DFT results

Q: What does r2SCAN+rVV10 give for Sc3AsTe3 (space group #11) (at 600 K)?
A: The 100 × F_cubic/F_harmonic at classical thermal displacements is 26, the 4ph percentage of the scattering rate of heat-carrying modes is 9 and the coherence contribution to lattice thermal conductivity in percent is 8.

Q: What does r²SCAN give for ZnS (space group P3m1) (at 600 K)?
A: The wavenumber below which modes carry 50% of the heat in a polycrystal with 100 nm grains is 69 cm-1 and the wavenumber below which modes carry 90% of the heat in a polycrystal with 100 nm grains is 136 cm-1.

Task: estimate the r²SCAN result for V-phase Nb4Ni4Si7.
Answer: Nb root mean square displacement (1D RMSD) at 298 K 0.056 Å, Ni root mean square displacement (1D RMSD) at 298 K 0.065 Å and Si root mean square displacement (1D RMSD) at 298 K 0.066 Å

Task: estimate the r²SCAN result for BaZn(SO4)2 (space group #147).
Answer: constant-volume specific heat capacity at 298 K 0.506 kJ/(kg K)